{"formula": "MgNi6As3P", "sg": "P-6m2", "xc": "r2SCAN meta-GGA", "real part of the relative permittivity at 633 nm": -0.82, "dielectric loss factor ε″ at 633 nm wavelength": 14}
{"formula": "Mg₂Ga₂Al₃", "sg": "Cmmm, no. 65", "xc": "r2SCAN meta-GGA", "real part of the relative permittivity at 633 nm": -35, "dielectric loss factor ε″ at 633 nm wavelength": 24}
{"formula": "Ti2VIr2CuAl2", "sg": "P-4m2", "xc": "r2SCAN meta-GGA", "real part of the relative permittivity at 633 nm": 15, "dielectric loss factor ε″ at 633 nm wavelength": 21}
{"formula": "Ti₂Rh₃Al", "sg": "P-3m1, no. 164", "xc": "r2SCAN meta-GGA", "real part of the relative permittivity at 633 nm": 6.5, "dielectric loss factor ε″ at 633 nm wavelength": 17}
{"formula": "LaRh₂As", "sg": "Cmcm, no. 63", "xc": "r2SCAN meta-GGA", "real part of the relative permittivity at 633 nm": 4.9, "dielectric loss factor ε″ at 633 nm wavelength": 18}
{"formula": "PdPt₂In₄", "sg": "R-3m, no. 166", "xc": "r2SCAN meta-GGA", "real part of the relative permittivity at 633 nm": -8.8, "dielectric loss factor ε″ at 633 nm wavelength": 11}
{"formula": "Mg8Pt4B", "sg": "Fd-3m", "xc": "r2SCAN meta-GGA", "real part of the relative permittivity at 633 nm": -8.4, "dielectric loss factor ε″ at 633 nm wavelength": 21}
{"formula": "ZrPd₆Cu₅", "sg": "Cmmm, no. 65", "xc": "r2SCAN meta-GGA", "real part of the relative permittivity at 633 nm": -2.2, "dielectric loss factor ε″ at 633 nm wavelength": 26}
{"formula": "Ca₁₂PtZn₆", "sg": "Im-3, no. 204", "xc": "r2SCAN meta-GGA", "real part of the relative permittivity at 633 nm": -9.3, "dielectric loss factor ε″ at 633 nm wavelength": 8.0}
{"formula": "Rh₂Ti₄S₉", "sg": "P-3c1, no. 165", "xc": "r2SCAN meta-GGA", "real part of the relative permittivity at 633 nm": 0.91, "dielectric loss factor ε″ at 633 nm wavelength": 12}
{"formula": "Ca₂MgGa₃Al₄", "sg": "P-4m2, no. 115", "xc": "r2SCAN meta-GGA", "real part of the relative permittivity at 633 nm": 7.4, "dielectric loss factor ε″ at 633 nm wavelength": 33}
{"formula": "Zr₂NiGeSi", "sg": "C2/m, no. 12", "xc": "r2SCAN meta-GGA", "real part of the relative permittivity at 633 nm": 4.2, "dielectric loss factor ε″ at 633 nm wavelength": 22}
{"formula": "CaAl2Sn2", "sg": "P-3m1", "xc": "r2SCAN meta-GGA", "real part of the relative permittivity at 633 nm": 27, "dielectric loss factor ε″ at 633 nm wavelength": 19}
{"formula": "SrMg2PtAu", "sg": "I4mm", "xc": "r2SCAN meta-GGA", "real part of the relative permittivity at 633 nm": -8.5, "dielectric loss factor ε″ at 633 nm wavelength": 14}
{"formula": "Y4Co3Ge8", "sg": "Pmm2", "xc": "r2SCAN meta-GGA", "real part of the relative permittivity at 633 nm": 5.1, "dielectric loss factor ε″ at 633 nm wavelength": 14}
{"formula": "Tb₃Zn₁₁", "sg": "Immm, no. 71", "xc": "r2SCAN meta-GGA", "real part of the relative permittivity at 633 nm": -9.0, "dielectric loss factor ε″ at 633 nm wavelength": 21}
{"formula": "Y₂Rh₃CuGa₄", "sg": "P-4m2, no. 115", "xc": "r2SCAN meta-GGA", "real part of the relative permittivity at 633 nm": -7.1, "dielectric loss factor ε″ at 633 nm wavelength": 12}
{"formula": "Ca₃Mg₃Ga₈", "sg": "Immm, no. 71", "xc": "r2SCAN meta-GGA", "real part of the relative permittivity at 633 nm": 2.4, "dielectric loss factor ε″ at 633 nm wavelength": 29}
{"formula": "CaLaIr₄", "sg": "F-43m, no. 216", "xc": "r2SCAN meta-GGA", "real part of the relative permittivity at 633 nm": -13, "dielectric loss factor ε″ at 633 nm wavelength": 34}
{"formula": "Sr₅Mg₄Ga", "sg": "P4/mmm, no. 123", "xc": "r2SCAN meta-GGA", "real part of the relative permittivity at 633 nm": -4.4, "dielectric loss factor ε″ at 633 nm wavelength": 12}
{"formula": "CaNi", "sg": "Cmcm, no. 63", "xc": "r2SCAN meta-GGA", "real part of the relative permittivity at 633 nm": -3.1, "dielectric loss factor ε″ at 633 nm wavelength": 17}
{"formula": "SrMgZnSn₂", "sg": "I-4m2, no. 119", "xc": "r2SCAN meta-GGA", "real part of the relative permittivity at 633 nm": 12, "dielectric loss factor ε″ at 633 nm wavelength": 24}
{"formula": "LaScAu₄", "sg": "P4/mmm, no. 123", "xc": "r2SCAN meta-GGA", "real part of the relative permittivity at 633 nm": -0.95, "dielectric loss factor ε″ at 633 nm wavelength": 12}
{"formula": "SrAu₁₀Sn", "sg": "Pmmm, no. 47", "xc": "r2SCAN meta-GGA", "real part of the relative permittivity at 633 nm": -8.6, "dielectric loss factor ε″ at 633 nm wavelength": 12}